Formula  Space group  System  experimental value  Functional  Remark  Result
D019 Ti3Ga  P63/mmc  -  a = 5.76 Å (D0_19 (Ni3Sn type))  r²SCAN  -  a-axis lattice constant 5.685 angstrom; lattice constant c 4.617 angstrom; density 5.483 g/cm3; mean nearest-neighbor separation 2.778 angstrom; shortest bond length from Ti to its first coordination sphere 2.768 angstrom; longest Ti bond length in the first coordination shell 2.916 angstrom
La2Mn3AuSi4  P-4m2  -  -  PBE  doubtful: it includes the strain energy of another functional's geometry  formation energy -0.52 eV atom⁻¹
Ge3Si7  R3m  -  -  GFN1-xTB (tight binding)  -  lowest Γ-point phonon frequency excluding acoustic modes (imaginary reported as negative) 49.69 cm^-1
NbVO5  Cm  under biaxial strain of -3.6% in the (001) plane, other dimensions fixed  -  mBJ  -  CBM effective mass 2.07 m0